Simulation summary

Cu at an interstitial site (Cu(i)) in baddeleyite-type HfO2 (charge state +1) was studied in hybrid DFT (HSE06) (remark: rough, as an atom is too loosely held to be harmonic), where its stretching force constant between Cu and O (the nearest O) equals 8.9 eV/Å², its stretching force constant between Cu and O (the 2nd nearest O) equals 7.4 eV/Å², its stretching force constant between Cu and O (the 3rd nearest O) equals 5.2 eV/Å², its stretching force constant between Cu and O (the 4th nearest O) equals -0.2 eV/Å², its stretching force constant between Cu and O (the 5th nearest O) equals -0.2 eV/Å² and its stretching force constant between Cu and O (the 6th nearest O) equals 0.3 eV/Å².